Calculated properties

With r2SCAN meta-GGA, we obtain for NdOsSi3 [I4mm, No. 107] a mean Bader basin volume (Nd) of 18.6 Å³, a mean Bader basin volume (Os) of 24.8 Å³ and a mean Bader basin volume (Si) of 15.3 Å³.

Calculations on LuCmV2O8 [I-4m2] with r2SCAN meta-GGA yield a mean Bader basin volume (Lu) of 11.8 Å³, a mean Bader basin volume (Cm) of 15.9 Å³, a mean Bader basin volume (V) of 7.4 Å³ and a mean Bader basin volume (O) of 14.9 Å³.

Calculations on Ca2La4Ti5O18 [R-3m] with r2SCAN meta-GGA yield a mean Bader basin volume (Ca) of 12.3 Å³, a mean Bader basin volume (La) of 17.4 Å³, a mean Bader basin volume (Ti) of 6.5 Å³ and a mean Bader basin volume (O) of 12.2 Å³.

With r2SCAN meta-GGA, we obtain for LaSc2MgPd4 [R-3m, No. 166] a mean Bader basin volume (La) of 23.1 Å³, a mean Bader basin volume (Sc) of 11.4 Å³, a mean Bader basin volume (Mg) of 5.6 Å³ and a mean Bader basin volume (Pd) of 26.8 Å³.

With r2SCAN+U, we obtain for TlMnAlF6 [Imma, No. 74] a mean Bader basin volume (Tl) of 32.8 Å³, a mean Bader basin volume (Mn) of 9.9 Å³, a mean Bader basin volume (Al) of 3.0 Å³ and a mean Bader basin volume (F) of 14.3 Å³.

With r2SCAN meta-GGA, we obtain for LaFe3Al9 [C2/m, No. 12] a mean Bader basin volume (La) of 20.8 Å³, a mean Bader basin volume (Fe) of 19.8 Å³ and a mean Bader basin volume (Al) of 13.7 Å³.

Calculations on ordered Hf0.75Ti0.25Al2 [R3m, No. 160] with r2SCAN meta-GGA yield a mean Bader basin volume (Hf) of 17.7 Å³, a mean Bader basin volume (Ti) of 13.7 Å³ and a mean Bader basin volume (Al) of 16.9 Å³.

With r2SCAN meta-GGA, we obtain for Mo2IrPt [Pmmm, No. 47] a mean Bader basin volume (Mo) of 12.9 Å³, a mean Bader basin volume (Ir) of 16.7 Å³ and a mean Bader basin volume (Pt) of 17.4 Å³.

With r2SCAN+rVV10, we obtain for Na5InBr6 [C2/m, No. 12] a mean Bader basin volume (Na) of 9.8 Å³, a mean Bader basin volume (In) of 28.9 Å³ and a mean Bader basin volume (Br) of 42.0 Å³.

With r2SCAN meta-GGA, we obtain for NbPdGa [P63/mmc] a mean Bader basin volume (Nb) of 14.5 Å³, a mean Bader basin volume (Pd) of 18.3 Å³ and a mean Bader basin volume (Ga) of 14.2 Å³.

With r2SCAN meta-GGA, we obtain for Ba2TiPoO6 [Fm-3m, No. 225] a mean Bader basin volume (Ba) of 22.6 Å³, a mean Bader basin volume (Ti) of 6.9 Å³, a mean Bader basin volume (Po) of 14.5 Å³ and a mean Bader basin volume (O) of 13.5 Å³.

With r2SCAN meta-GGA, we obtain for Sc7Ga2Te2 [Imm2, No. 44] a mean Bader basin volume (Sc) of 14.7 Å³, a mean Bader basin volume (Ga) of 35.6 Å³ and a mean Bader basin volume (Te) of 38.3 Å³.

With r2SCAN+rVV10, we obtain for Fr2LiTaTe4 [Fddd, No. 70] a mean Bader basin volume (Fr) of 46.9 Å³, a mean Bader basin volume (Li) of 3.9 Å³, a mean Bader basin volume (Ta) of 18.8 Å³ and a mean Bader basin volume (Te) of 54.6 Å³.

With r2SCAN+rVV10, we obtain for Te5Br2 [C2/c] a mean Bader basin volume (Te) of 34.2 Å³ and a mean Bader basin volume (Br) of 34.8 Å³.

Calculations on Y4Ag3Al [P4/mmm] with r2SCAN meta-GGA yield a mean Bader basin volume (Y) of 17.3 Å³, a mean Bader basin volume (Ag) of 30.2 Å³ and a mean Bader basin volume (Al) of 30.4 Å³.

With r2SCAN meta-GGA, we obtain for Y2PtGe6 [Cmce, No. 64] a mean Bader basin volume (Y) of 15.7 Å³, a mean Bader basin volume (Pt) of 23.1 Å³ and a mean Bader basin volume (Ge) of 20.7 Å³.